First-principles data

| compound | case | theory | remark | result |
|---|---|---|---|---|
| the reaction RuCl4* → RuCl3* + Cl* on Al-terminated RuAl(100) precovered with 4.7 C2H5 per nm² | 1.07 nm² cell | harmonic transition-state theory on r²SCAN+rVV10//rev-vdW-DF2 | the same calculation in rev-vdW-DF2 missed its lab check on clean surfaces' barriers; the barrier may be too high, as the path starts above the reactants' lowest state; the layer rearranges into a higher form than its reference, and a lower one may exist; may be too fast, as any rise to the separated fragments isn't counted; may be bound too weakly, as this method favours another spin | log10 of the reaction probability per collision from the gas (300 °C, if the layer doesn't block it) 0.0 |
| surface step Si3H8* → SiH3SiH2* + SiH3* on Si-terminated C54-TiSi2(111) with a preadsorbed CH3CH(CH3)O coverage of 4.4 nm⁻² | 1.36 nm² cell | harmonic transition-state theory on rev-vdW-DF2 | this method missed its lab check on clean surfaces' barriers; the layer has a lower arrangement that the search missed; the saddle has no imaginary mode on a rigid slab; the surface itself rearranges; counts from the reactant's rearranged layer; the top may be too high, as its layer is in a higher form than the reactant's; the search may have missed a lower arrangement of the layer | log10 of the reaction probability per collision from the gas (300 °C, if the layer doesn't block it) -26.2 |
| the reaction Rh(acac)(cod)* → Rh(cod)* + acac* on Rh(211) precovered with 7.9 NH per nm² | 1.78 nm² cell, acac: acetylacetonate, cod: 1,5-cyclooctadiene | harmonic transition-state theory on optB88-vdW//rev-vdW-DF2 | the same calculation in rev-vdW-DF2 missed its lab check on clean surfaces' barriers; any barrier to entering the layer is left out; may be too fast, as any rise to the separated fragments isn't counted | log10 of the reaction probability per collision from the gas (300 °C, if the layer doesn't block it) -0.2 |
| reaction Mo((CH3)3CN)2(N(CH3)2)2* → Mo(CH3C(CH2)(CH3)N)((CH3)3CN)(N(CH3)2)2* + H* on Mo(321) precovered with 1.8 (CH3)3CN per nm² | 1.67 nm² cell | harmonic transition-state theory on rev-vdW-DF2 | this method missed its lab check on clean surfaces' barriers; may be too fast, as any rise to the separated fragments isn't counted | log10 of the reaction probability per collision from the gas (300 °C, if the layer doesn't block it) 0.0 |
| dissociation of adsorbed WBr5 into adsorbed WBr4 and Br on Cl-covered, Si-terminated tetragonal WSi2(112) (6.4 Cl nm⁻²) | 1.24 nm² cell | harmonic transition-state theory on RPBE//rev-vdW-DF2 | the layer has a lower arrangement that the search missed; the surface itself rearranges; the layer rearranges into a higher form than its reference, and a lower one may exist; may include a further rebuilding of the surface; any barrier to entering the layer is left out; may be too fast, as any rise to the separated fragments isn't counted | log10 of the reaction probability per collision from the gas (300 °C, if the layer doesn't block it) -14.6 |
| the reaction Co(CH2CHCH2)(CO)3* → Co(CH2CHCH)(CO)3* + H* on Si-terminated CoSi2(111) precovered with 6.1 Co per nm² | 1.49 nm² cell | harmonic transition-state theory on optB88-vdW//rev-vdW-DF2 | the same calculation in rev-vdW-DF2 missed its lab check on clean surfaces' barriers; may be too fast, as any rise to the separated fragments isn't counted; further bonds break past the saddle | log10 of the reaction probability per collision from the gas (300 °C) 0.0 |
| MoOCl4* → MoOCl3* + Cl* on Si-terminated tetragonal MoSi2(112) with 6.5 Cl/nm² preadsorbed | 1.24 nm² cell | harmonic transition-state theory on rev-vdW-DF2 | this method missed its lab check on clean surfaces' barriers; the saddle has no imaginary mode on a rigid slab; the surface itself rearranges; the layer rearranges into a higher form than its reference, and a lower one may exist; may include a further rebuilding of the surface; any barrier to entering the layer is left out; may be too fast, as any rise to the separated fragments isn't counted | log10 of the reaction probability per collision from the gas (300 °C, if the layer doesn't block it) -2.6 |
| reaction AlH3(N(CH3)3)* → AlH3* + N(CH3)3* on Al-terminated θ-CuAl2(001) precovered with 2.2 Me-amd per nm² | 1.83 nm² cell, Me-amd: N,N'-dimethylacetamidinate | harmonic transition-state theory on RPBE//rev-vdW-DF2 | the layer has a lower arrangement that the search missed; the layer rearranges into a higher form than its reference, and a lower one may exist; no saddle, and the path may rise further; may be too fast, as any rise to the separated fragments isn't counted | log10 of the reaction probability per collision from the gas (300 °C, if the layer doesn't block it) -19.3 |